First-principles data

## InSeI (R3m, no. 160)
a calculation of effective masses (r2SCAN on HSE06+D3's structure, without spin-orbit coupling) results
hole mass in the lightest direction: 0.86 mₑ
hole mass in the heaviest direction: 4.51 mₑ
holes' distance to the next band at their edge: 0.00 eV
electrons' least distance to the next band, among the states near their edge: 3.92 eV
holes' least distance to the next band, among the states near their edge: 0.00 eV

## MgGeN2 (I-42d)
a calculation of effective masses (r2SCAN on HSE06's structure, without spin-orbit coupling) results
hole mass in the lightest direction: 0.88 mₑ
hole mass in the heaviest direction: 1.39 mₑ
holes' distance to the next band at their edge: 0.16 eV
electrons' least distance to the next band, among the states near their edge: 0.67 eV
holes' least distance to the next band, among the states near their edge: 0.08 eV

## tetragonal BaCu2S2
r2SCAN+rVV10 results
hole mass in the lightest direction: 1.08 mₑ
hole mass in the heaviest direction: 3.52 mₑ
density-of-states mass of the holes: 3.62 mₑ
holes' distance to the next band at their edge: 0.00 eV
holes' least distance to the next band, among the states near their edge: 0.00 eV
distance from the holes' edge to the other spin's: 0.00 eV

## SiSeS (Ima2, no. 46)
a calculation of effective masses (r2SCAN on HSE06's structure, without spin-orbit coupling) results
hole mass in the lightest direction: 1.01 mₑ
hole mass in the heaviest direction: 43.43 mₑ
density-of-states mass of the holes: 6.07 mₑ
holes' distance to the next band at their edge: 1.14 eV
holes' least distance to the next band, among the states near their edge: 0.95 eV

## InSbS3 (Pnma, no. 62)
a calculation of effective masses (r2SCAN on HSE06+D3's structure, without spin-orbit coupling) results
hole mass in the lightest direction: 0.74 mₑ
hole mass in the heaviest direction: 4.55 mₑ
holes' distance to the next band at their edge: 0.11 eV
electrons' least distance to the next band, among the states near their edge: 0.35 eV
holes' least distance to the next band, among the states near their edge: 0.00 eV
distance from the electrons' edge to the other spin's: 0.00 eV

## Li8SnO6 (Cm, no. 8)
a calculation of effective masses (r2SCAN on HSE06's structure, without spin-orbit coupling) results
hole mass in the lightest direction: 2.22 mₑ
hole mass in the heaviest direction: 12.31 mₑ
holes' distance to the next band at their edge: 0.13 eV
electrons' least distance to the next band, among the states near their edge: 3.63 eV
holes' least distance to the next band, among the states near their edge: 0.00 eV

## ZnIn2S4 (R3m, no. 160)
a calculation of effective masses (r2SCAN on HSE06+D3's structure, without spin-orbit coupling) results
hole mass in the lightest direction: 0.55 mₑ
holes' distance to the next band at their edge: 0.00 eV
electrons' least distance to the next band, among the states near their edge: 0.38 eV
holes' least distance to the next band, among the states near their edge: 0.00 eV

## NaTlSe2 (I4/mcm, no. 140)
a calculation of effective masses (r2SCAN on HSE06+D3's structure, without spin-orbit coupling) results
hole mass in the lightest direction: 0.78 mₑ
hole mass in the heaviest direction: 2.81 mₑ
holes' distance to the next band at their edge: 0.52 eV
electrons' least distance to the next band, among the states near their edge: 1.18 eV
holes' least distance to the next band, among the states near their edge: 0.35 eV
mean mass of the heavier carrier in r2SCAN: 1.02 mₑ

## Cd2SeBr2 (I-4m2, no. 119)
a calculation of effective masses (r2SCAN on HSE06+D3's structure, without spin-orbit coupling) results
hole mass in the lightest direction: 0.87 mₑ
hole mass in the heaviest direction: 1.85 mₑ
holes' distance to the next band at their edge: 0.00 eV
electrons' least distance to the next band, among the states near their edge: 2.33 eV
holes' least distance to the next band, among the states near their edge: 0.00 eV

## ZnIn2Se4 (P21/m)
a calculation of effective masses (r2SCAN on HSE06+D3's structure, without spin-orbit coupling) results
hole mass in the lightest direction: 0.38 mₑ
hole mass in the heaviest direction: 3.29 mₑ
holes' distance to the next band at their edge: 0.22 eV
electrons' least distance to the next band, among the states near their edge: 0.50 eV
holes' least distance to the next band, among the states near their edge: 0.04 eV

## Rb2AgPdCl5 (P4/mmm)
a calculation of effective masses (r2SCAN on HSE06's structure, without spin-orbit coupling) results
hole mass in the lightest direction: 0.71 mₑ
hole mass in the heaviest direction: 0.79 mₑ
holes' distance to the next band at their edge: 0.53 eV
electrons' least distance to the next band, among the states near their edge: 3.77 eV
holes' least distance to the next band, among the states near their edge: 0.35 eV
greatest mass of either carrier in any direction in r2SCAN: 0.79 mₑ

## ordered Ga0.5Al0.5N (Pmm2, no. 25)
a calculation of effective masses (r2SCAN on HSE06's structure, without spin-orbit coupling) results
hole mass in the lightest direction: 0.32 mₑ
hole mass in the heaviest direction: 41.94 mₑ
holes' distance to the next band at their edge: 0.46 eV
electrons' least distance to the next band, among the states near their edge: 0.43 eV
holes' least distance to the next band, among the states near their edge: 0.17 eV

## LiSi6S (R-3m)
r2SCAN+rVV10 results
hole mass in the lightest direction: 0.30 mₑ
hole mass in the heaviest direction: 1.43 mₑ
density-of-states mass of the holes: 0.94 mₑ
holes' distance to the next band at their edge: 0.00 eV
holes' least distance to the next band, among the states near their edge: 0.00 eV
distance from the holes' edge to the other spin's: 0.00 eV

## Ag2PbGeS4 (Ama2, no. 40)
a calculation of effective masses (r2SCAN on HSE06's structure, without spin-orbit coupling) results
hole mass in the lightest direction: 0.68 mₑ
hole mass in the heaviest direction: 2.41 mₑ
holes' distance to the next band at their edge: 0.00 eV
electrons' least distance to the next band, among the states near their edge: 0.12 eV
holes' least distance to the next band, among the states near their edge: 0.00 eV
greatest mass of either carrier in any direction in r2SCAN: 2.41 mₑ

## GaAsO4 (I-4, no. 82)
a calculation of effective masses (r2SCAN on HSE06's structure, without spin-orbit coupling) results
hole mass in the lightest direction: 8.85 mₑ
hole mass in the heaviest direction: 10.01 mₑ
holes' distance to the next band at their edge: 0.24 eV
least vertical distance from the electrons' band to the next, near its edge, in r2SCAN: 4.45 eV
holes' least distance to the next band, among the states near their edge: 0.00 eV

## ordered ZrNI0.5Br0.5 (Pmm2, no. 25)
r2SCAN+D4 results
hole mass in the lightest direction: 0.20 mₑ
hole mass in the heaviest direction: 26.06 mₑ
holes' distance to the next band at their edge: 0.28 eV
mean hole mass within the layers: 0.39 mₑ

## YInSb2O8 (P2/c, no. 13)
a calculation of effective masses (r2SCAN on HSE06's structure, without spin-orbit coupling) results
hole mass in the lightest direction: 4.14 mₑ
hole mass in the heaviest direction: 6.76 mₑ
holes' distance to the next band at their edge: 0.04 eV
electrons' least distance to the next band, among the states near their edge: 1.80 eV
holes' least distance to the next band, among the states near their edge: 0.00 eV
distance from the electrons' edge to the other spin's: 0.00 eV

## YCuTe2 (P3m1, no. 156)
a calculation of effective masses (r2SCAN on HSE06's structure, without spin-orbit coupling) results
hole mass in the lightest direction: 0.30 mₑ
hole mass in the heaviest direction: 0.71 mₑ
density-of-states mass of the holes: 1.25 mₑ
holes' distance to the next band at their edge: 0.01 eV
holes' least distance to the next band, among the states near their edge: 0.00 eV

## KBeSb (P4/nmm, no. 129)
a calculation of effective masses (r2SCAN on HSE06's structure, without spin-orbit coupling) results
hole mass in the lightest direction: 0.22 mₑ
hole mass in the heaviest direction: 23.12 mₑ
holes' distance to the next band at their edge: 0.00 eV
electrons' least distance to the next band, among the states near their edge: 1.11 eV
holes' least distance to the next band, among the states near their edge: 0.00 eV
mean mass of the heavier carrier in r2SCAN: 0.33 mₑ

## anti-Ruddlesden–Popper Ca4As2O
a calculation of effective masses (r2SCAN on HSE06's structure, without spin-orbit coupling) results
hole mass in the lightest direction: 0.71 mₑ
hole mass in the heaviest direction: 0.80 mₑ
holes' distance to the next band at their edge: 0.02 eV
electrons' least distance to the next band, among the states near their edge: 0.59 eV
holes' least distance to the next band, among the states near their edge: 0.00 eV
mean mass of the heavier carrier in r2SCAN: 0.77 mₑ

## CaZn2P2 (P-3m1, no. 164)
a calculation of effective masses (r2SCAN on HSE06's structure, without spin-orbit coupling) results
hole mass in the lightest direction: 0.33 mₑ
hole mass in the heaviest direction: 0.65 mₑ
holes' distance to the next band at their edge: 0.00 eV
electrons' least distance to the next band, among the states near their edge: 1.52 eV
holes' least distance to the next band, among the states near their edge: 0.00 eV

## Ac2MgO4 (I4/mmm, no. 139)
a calculation of effective masses (r2SCAN on HSE06's structure, without spin-orbit coupling) results
hole mass in the lightest direction: 0.64 mₑ
hole mass in the heaviest direction: 4.62 mₑ
holes' distance to the next band at their edge: 0.56 eV
electrons' least distance to the next band, among the states near their edge: 1.84 eV
holes' least distance to the next band, among the states near their edge: 0.18 eV

## CaPtO3 (Cmcm, no. 63)
a calculation of effective masses (r2SCAN on HSE06's structure, without spin-orbit coupling) results
hole mass in the lightest direction: 1.02 mₑ
hole mass in the heaviest direction: 23.88 mₑ
holes' distance to the next band at their edge: 0.30 eV
electrons' least distance to the next band, among the states near their edge: 0.00 eV
holes' least distance to the next band, among the states near their edge: 0.15 eV
mean mass of the heavier carrier in r2SCAN: 2.48 mₑ

## Th2N2S (P-3m1)
a calculation of effective masses (r2SCAN on HSE06's structure, without spin-orbit coupling) results
hole mass in the lightest direction: 0.66 mₑ
hole mass in the heaviest direction: 34.84 mₑ
holes' distance to the next band at their edge: 1.72 eV
electrons' least distance to the next band, among the states near their edge: 1.57 eV
holes' least distance to the next band, among the states near their edge: 0.84 eV

## ZrGeTe3Se (P2_1/m, no. 11)
DFT-r2SCAN results
hole mass in the lightest direction: 0.23 mₑ
hole mass in the heaviest direction: 5.95 mₑ
density-of-states mass of the holes: 1.01 mₑ
holes' distance to the next band at their edge: 0.22 eV
holes' least distance to the next band, among the states near their edge: 0.07 eV
distance from the holes' edge to the other spin's: 0.00 eV

## Ga3AlO6 (R3)
a calculation of effective masses (r2SCAN on HSE06's structure, without spin-orbit coupling) results
hole mass in the lightest direction: 1.98 mₑ
hole mass in the heaviest direction: 2.35 mₑ
holes' distance to the next band at their edge: 0.21 eV
electrons' least distance to the next band, among the states near their edge: 3.41 eV
holes' least distance to the next band, among the states near their edge: 0.06 eV

## BiSbO3 (R3m, no. 160)
a calculation of effective masses (r2SCAN on HSE06's structure, without spin-orbit coupling) results
hole mass in the lightest direction: 0.30 mₑ
hole mass in the heaviest direction: 1.27 mₑ
holes' distance to the next band at their edge: 2.14 eV
electrons' least distance to the next band, among the states near their edge: 0.76 eV
holes' least distance to the next band, among the states near their edge: 2.06 eV

## defect chalcopyrite HgIn2Se4
a calculation of effective masses (r2SCAN on HSE06's structure, without spin-orbit coupling) results
hole mass in the lightest direction: 0.78 mₑ
hole mass in the heaviest direction: 0.83 mₑ
holes' distance to the next band at their edge: 0.00 eV
electrons' least distance to the next band, among the states near their edge: 1.97 eV
holes' least distance to the next band, among the states near their edge: 0.00 eV
mean mass of the heavier carrier in r2SCAN: 0.79 mₑ

## KZnP (P63/mmc)
a calculation of effective masses (r2SCAN on HSE06's structure, without spin-orbit coupling) results
hole mass in the lightest direction: 0.31 mₑ
hole mass in the heaviest direction: 7.57 mₑ
holes' distance to the next band at their edge: 0.00 eV
electrons' least distance to the next band, among the states near their edge: 0.68 eV
holes' least distance to the next band, among the states near their edge: 0.00 eV
mean mass of the heavier carrier in r2SCAN: 0.46 mₑ

## LiNbO3-type ZnSnO3
a calculation of effective masses (r2SCAN on HSE06's structure, without spin-orbit coupling) results
hole mass in the lightest direction: 2.76 mₑ
hole mass in the heaviest direction: 6.20 mₑ
holes' distance to the next band at their edge: 0.00 eV
least vertical distance from the electrons' band to the next, near its edge, in r2SCAN: 4.44 eV
holes' least distance to the next band, among the states near their edge: 0.00 eV

## Ruddlesden-Popper Ba2PbO4 (I4/mmm)
a calculation of effective masses (r2SCAN on HSE06's structure, without spin-orbit coupling) results
hole mass in the lightest direction: 1.88 mₑ
hole mass in the heaviest direction: 2.15 mₑ
holes' distance to the next band at their edge: 0.05 eV
electrons' least distance to the next band, among the states near their edge: 2.74 eV
holes' least distance to the next band, among the states near their edge: 0.00 eV

## scheelite SrWO4 (I41/a)
a calculation of effective masses (r2SCAN on HSE06's structure, without spin-orbit coupling) results
hole mass in the lightest direction: 2.78 mₑ
hole mass in the heaviest direction: 11.17 mₑ
holes' distance to the next band at their edge: 0.00 eV
electrons' least distance to the next band, among the states near their edge: 0.01 eV
holes' least distance to the next band, among the states near their edge: 0.00 eV